| Formula | Case | Method | Remark | Formation energy at the electrode's Fermi level (against O2 molecules) [eV] | Scavenging energy to move this site's O into the electrode (negative if favourable) (on an inner site of the electrode's N, which is pushed towards the interface or into it) [eV] | Scavenging energy to move this site's O into the electrode (negative if favourable) (in a vacancy of N that the electrode already has) [eV] | Energy to move this site's O to the nearer interface (negative if favourable) [eV] |
|---|---|---|---|---|---|---|---|
| oxygen vacancy in TiN(001)/monoclinic HfO2(010)/TiN(001) capacitor stack with 7.5 nm⁻² of additional oxygen | site in the monoclinic-phase HfO2 film with 3 Hf bonds, 4.4 Å from the electrode's outermost plane at interface 2, 9.4×10¹³ cm⁻² | r2SCAN | one site in one model; not checked against measurements | 4.81 | 4.11 | -0.37 | 2.50 |